N/NiAl(110) with 8.7 N atoms nm⁻² adsorbed on the originally clean surface, periodic surface cell, 0.92 nm² in area; r²SCAN+rVV10 (remark: a rebuilt layer, which a real surface needn't reach); mean Bader charge before the modification (surface Ni bonded to 1 N of the added atoms): -1.81 e; mean Bader charge after the modification (surface Ni bonded to 1 N of the added atoms): -0.62 e; mean length of the intact back bonds to Al before the modification (surface Ni bonded to 1 N of the added atoms): 2.443 Å; mean length of the intact back bonds to Al after the modification (surface Ni bonded to 1 N of the added atoms): 2.482 Å
the aqueous cleavage of the Sn-O bond of Sn(CH3)(OH)2-OSn(OH)2CH3 (a cluster model of a tin-oxo resist) by acetic acid, 3 further explicit waters, etchant at 1 mol/L, a path on which the metal first binds the new group; ωB97M-V/SMD//B3LYP-D4 (remark: this method missed its lab check; the change with temperature is unreliable; rough, as its top isn't a saddle; the metal has fewer neighbors than in many solids, so may react far more easily than its film; the metal may hold too few waters; ωB97M-V's barriers on metals are below measured ones; forms with a further bridge, which can be much lower, were left out); Gibbs energy barrier at 80 °C (largest rise from the reactants or any minimum reached first): 35.1 kJ/mol; log10 of the Eyring rate per bond in s⁻¹ (80 °C, 1 mol/L of etchant): 7.7
homogeneous gas-phase protolytic reaction between WBr5 and H2O2 producing W(OOH)Br4 and HBr; PBE0-D3(BJ)//ωB97X-D3(BJ) (remark: the same calculation in ωB97M-V missed its lab check on transition metals' reaction enthalpies; strong spin-orbit coupling is left out); reaction enthalpy at 298 K: -14.3 kJ/mol
pristine p(2×2)-reconstructed Ge(100) with buckled dimers, N atom (bonded to N and C, and to Ge of the surface) of intact adsorbed benzotriazole, areal coverage of 0.78 per square nanometer; HSE06 ΔSCF on r²SCAN+rVV10 geometries (remark: not checked against measurements; less sure, as electrons probably drifted into a level that the hole pulls down); core-level N 1s binding-energy shift (relative to N bonded to N and C in gaseous benzotriazole): 0.47 eV